Simulation summary

4H-SiC, Co_Si center, 4H polytype, charge 0, spin 1/2, on the hexagonal site of Si, about Cs symmetry, nucleus: Si with 4 C at 1.88 to 1.89 Å, 3.12 Å from the atom with the most spin, mean of 3 alike | HSE06 (remark: may be spin-contaminated) | Voronoi spin population of the atom 0.013 electrons | s-projected spin magnetization within the atom's PAW sphere 0.003 electrons | p-orbital spin population in the atom's PAW sphere 0.006 electrons